Computed values

crystal	symmetry	method	remark	result
Na<sub>2</sub>CsP	R3m	MACE-MPA-0 (machine-learned potential)	-	elastic modulus C<sub>44</sub> 5.22 GPa; VRH Poisson's ratio 0.239
Cu<sub>2</sub>AgPTe<sub>4</sub>	I-42m	PET-MAD-S 1.6 (machine-learned potential)	-	elastic modulus C<sub>44</sub> 26.31 GPa; VRH Poisson's ratio 0.332; aggregate compressional wave velocity V<sub>P</sub> 3.618 km/s; polycrystalline transverse sound velocity 1.814 km/s; Debye characteristic temperature from elastic data 201.9 K
AgCuBa<sub>2</sub>C	P4/mmm	MACE-MPA-0 (machine-learned potential)	-	elastic modulus C<sub>44</sub> 7.27 GPa; VRH Poisson's ratio 0.314; aggregate compressional wave velocity V<sub>P</sub> 3.077 km/s; polycrystalline transverse sound velocity 1.602 km/s; Debye characteristic temperature from elastic data 178.0 K
In4AlP2Sb3	R3m	BEEF-vdW	-	elastic modulus C<sub>44</sub> 19.87 GPa; VRH Poisson's ratio 0.281; Vickers hardness H<sub>V</sub> from an empirical formula 3.347 GPa; aggregate compressional wave velocity V<sub>P</sub> 3.890 km/s; polycrystalline transverse sound velocity 2.147 km/s; Debye characteristic temperature from elastic data 225.4 K
YSc2In3N6	P3m1	PET-OMat-S (machine-learned potential)	-	elastic modulus C<sub>44</sub> 79.90 GPa; VRH Poisson's ratio 0.259; aggregate compressional wave velocity V<sub>P</sub> 6.671 km/s; polycrystalline transverse sound velocity 3.803 km/s; Debye characteristic temperature from elastic data 538.0 K
Hg<sub>6</sub>S<sub>5</sub>Se	P3m1	Stillinger-Weber (force field)	-	elastic modulus C<sub>44</sub> 20.89 GPa; VRH Poisson's ratio 0.342; aggregate compressional wave velocity V<sub>P</sub> 3.513 km/s; polycrystalline transverse sound velocity 1.724 km/s; Debye characteristic temperature from elastic data 195.6 K
Pt<sub>3</sub>Ti<sub>2</sub>Mg	P4/mmm	EAM (force field)	doubtful: it relaxed to a cell whose proportions differ from the given one's by over 8%	elastic modulus C<sub>44</sub> 37.84 GPa; VRH Poisson's ratio 0.382; aggregate compressional wave velocity V<sub>P</sub> 3.841 km/s; polycrystalline transverse sound velocity 1.679 km/s; Debye characteristic temperature from elastic data 221.4 K
Ga<sub>5</sub>InB<sub>2</sub>P<sub>8</sub>	R3m	MACE-MPA-0 (machine-learned potential)	-	elastic modulus C<sub>44</sub> 32.03 GPa; VRH Poisson's ratio 0.305; Vickers hardness H<sub>V</sub> from an empirical formula 5.374 GPa; aggregate compressional wave velocity V<sub>P</sub> 5.662 km/s; polycrystalline transverse sound velocity 2.997 km/s; Debye characteristic temperature from elastic data 372.5 K
LaYAuZn	F-43m	SOGGA	-	elastic modulus C<sub>44</sub> 30.37 GPa; VRH Poisson's ratio 0.346; aggregate compressional wave velocity V<sub>P</sub> 3.493 km/s; polycrystalline transverse sound velocity 1.693 km/s; Debye characteristic temperature from elastic data 197.2 K
BaAlCu2	R3m	GGA-PBEsol	-	elastic modulus C<sub>44</sub> -3.87 GPa; direction-averaged Drude plasma frequency 4.897 eV; in-plane Drude plasma frequency 5.628 eV; ω<sub>p</sub> ∥ c 2.934 eV; (ρλ)_avg over directions 12.31 10⁻¹⁶ Ω m²; product of resistivity and electron mean free path in the ab plane 9.970 10⁻¹⁶ Ω m²
Bi<sub>2</sub>In<sub>2</sub>Se<sub>5</sub>	P-3m1	LDA	-	elastic modulus C<sub>44</sub> 28.50 GPa; VRH Poisson's ratio 0.309
GeSi10C	P3m1	SOGGA	-	elastic modulus C<sub>44</sub> 54.03 GPa; VRH Poisson's ratio 0.264; Vickers hardness H<sub>V</sub> from an empirical formula 8.296 GPa; aggregate compressional wave velocity V<sub>P</sub> 7.910 km/s; polycrystalline transverse sound velocity 4.477 km/s; Debye characteristic temperature from elastic data 560.9 K
Ni<sub>3</sub>Hf	Pm-3m	GGA-PBEsol	-	elastic modulus C<sub>44</sub> 101.4 GPa; VRH Poisson's ratio 0.311; aggregate compressional wave velocity V<sub>P</sub> 5.179 km/s; polycrystalline transverse sound velocity 2.711 km/s; Debye characteristic temperature from elastic data 389.4 K
CaNbP2	R-3m	PET-OMAD-S (machine-learned potential)	-	elastic modulus C<sub>44</sub> 83.26 GPa; VRH Poisson's ratio 0.250; aggregate compressional wave velocity V<sub>P</sub> 6.420 km/s; polycrystalline transverse sound velocity 3.708 km/s; Debye characteristic temperature from elastic data 460.8 K
Ga2SnI6	R3	SevenNet-0+D3(BJ) (machine-learned potential)	-	elastic modulus C<sub>44</sub> 4.89 GPa; VRH Poisson's ratio 0.327
Al<sub>3</sub>InNSb<sub>3</sub>	R3m	HSE	doubtful: the cell is unstable against strain in DFT	elastic modulus C<sub>44</sub> 24.54 GPa; VRH Poisson's ratio 0.382; aggregate compressional wave velocity V<sub>P</sub> 4.254 km/s; polycrystalline transverse sound velocity 1.858 km/s; Debye characteristic temperature from elastic data 215.7 K
RhW	P4/nmm	PET-OMAD-S (machine-learned potential)	-	elastic modulus C<sub>44</sub> 123.2 GPa; VRH Poisson's ratio 0.365; aggregate compressional wave velocity V<sub>P</sub> 4.976 km/s; polycrystalline transverse sound velocity 2.292 km/s; Debye characteristic temperature from elastic data 314.4 K
NaBZrO<sub>4</sub>	I-4	MACE-MPA-0 (machine-learned potential)	-	elastic modulus C<sub>44</sub> 11.69 GPa; VRH Poisson's ratio 0.301; aggregate compressional wave velocity V<sub>P</sub> 4.928 km/s; polycrystalline transverse sound velocity 2.629 km/s; Debye characteristic temperature from elastic data 359.9 K
RuW<sub>4</sub>	I4/m	PET-OMAD-S (machine-learned potential)	-	elastic modulus C<sub>44</sub> 130.6 GPa; VRH Poisson's ratio 0.342; aggregate compressional wave velocity V<sub>P</sub> 4.943 km/s; polycrystalline transverse sound velocity 2.422 km/s; Debye characteristic temperature from elastic data 326.1 K
ZnBaSi	P-6m2	PET-OMat-S (machine-learned potential)	-	elastic modulus C<sub>44</sub> 23.85 GPa; VRH Poisson's ratio 0.228; aggregate compressional wave velocity V<sub>P</sub> 4.123 km/s; polycrystalline transverse sound velocity 2.447 km/s; Debye characteristic temperature from elastic data 268.1 K
GaCuPd<sub>4</sub>P	P4/mmm	PET-OMat-S (machine-learned potential)	-	elastic modulus C<sub>44</sub> 54.11 GPa; VRH Poisson's ratio 0.344; aggregate compressional wave velocity V<sub>P</sub> 4.907 km/s; polycrystalline transverse sound velocity 2.395 km/s; Debye characteristic temperature from elastic data 326.8 K
Ca<sub>3</sub>Si<sub>5</sub>	P-62m	PET-OMAD-S (machine-learned potential)	-	elastic modulus C<sub>44</sub> 43.24 GPa; VRH Poisson's ratio 0.167; aggregate compressional wave velocity V<sub>P</sub> 6.555 km/s; polycrystalline transverse sound velocity 4.143 km/s; Debye characteristic temperature from elastic data 489.7 K
ZrNbZn	I4mm	PET-MAD-S 1.6 (machine-learned potential)	-	elastic modulus C<sub>44</sub> 64.48 GPa; VRH Poisson's ratio 0.358; aggregate compressional wave velocity V<sub>P</sub> 4.439 km/s; polycrystalline transverse sound velocity 2.088 km/s; Debye characteristic temperature from elastic data 265.6 K
SnCo<sub>4</sub>Zr	F-43m	GGA-PBEsol	-	elastic modulus C<sub>44</sub> 59.05 GPa; largest local spin magnetic moment μ<sub>spin</sub> 0.833 Bohr magnetons; VRH Poisson's ratio 0.368; aggregate compressional wave velocity V<sub>P</sub> 5.293 km/s; polycrystalline transverse sound velocity 2.420 km/s; Debye characteristic temperature from elastic data 344.2 K
Al<sub>2</sub>GaScN<sub>4</sub>	R3m	PET-OMAD-S+D3(BJ) (machine-learned potential)	-	elastic modulus C<sub>44</sub> 40.65 GPa; VRH Poisson's ratio 0.328
TiYPO	P4/nmm	SevenNet-l3i5 (machine-learned potential)	-	elastic modulus C<sub>44</sub> 26.60 GPa; VRH Poisson's ratio 0.330; aggregate compressional wave velocity V<sub>P</sub> 5.584 km/s; polycrystalline transverse sound velocity 2.814 km/s; Debye characteristic temperature from elastic data 362.7 K
Zn<sub>2</sub>HgS<sub>2</sub>Te	P3m1	Stillinger-Weber (force field)	-	elastic modulus C<sub>44</sub> 21.83 GPa; VRH Poisson's ratio 0.360; aggregate compressional wave velocity V<sub>P</sub> 4.620 km/s; polycrystalline transverse sound velocity 2.160 km/s; Debye characteristic temperature from elastic data 250.6 K
LuSc2AlN4	R3m	GGA-PBEsol	-	elastic modulus C<sub>44</sub> 141.6 GPa; VRH Poisson's ratio 0.220; aggregate compressional wave velocity V<sub>P</sub> 7.835 km/s; polycrystalline transverse sound velocity 4.694 km/s; Debye characteristic temperature from elastic data 697.0 K
SnZr<sub>6</sub>Al	P-6m2	PET-OMAD-S (machine-learned potential)	-	elastic modulus C<sub>44</sub> 46.38 GPa; VRH Poisson's ratio 0.327; aggregate compressional wave velocity V<sub>P</sub> 4.734 km/s; polycrystalline transverse sound velocity 2.402 km/s; Debye characteristic temperature from elastic data 290.6 K
BaGa2Te4	P4/nbm	PET-OMAD-S (machine-learned potential)	-	elastic modulus C<sub>44</sub> 13.56 GPa; highest Gamma-point phonon wavenumber of the calculated cell 222.5 cm^-1; VRH Poisson's ratio 0.256; aggregate compressional wave velocity V<sub>P</sub> 2.706 km/s; polycrystalline transverse sound velocity 1.549 km/s; Debye characteristic temperature from elastic data 158.9 K
HfGeSe	P4/nmm	PET-OMAD-S (machine-learned potential)	-	elastic modulus C<sub>44</sub> 71.30 GPa; VRH Poisson's ratio 0.250; aggregate compressional wave velocity V<sub>P</sub> 4.526 km/s; polycrystalline transverse sound velocity 2.615 km/s; Debye characteristic temperature from elastic data 327.8 K
chalcopyrite CuBSe<sub>2</sub>	-	PET-OMAD-S (machine-learned potential)	-	elastic modulus C<sub>44</sub> 62.51 GPa; VRH Poisson's ratio 0.280; aggregate compressional wave velocity V<sub>P</sub> 5.271 km/s; polycrystalline transverse sound velocity 2.914 km/s; Debye characteristic temperature from elastic data 379.4 K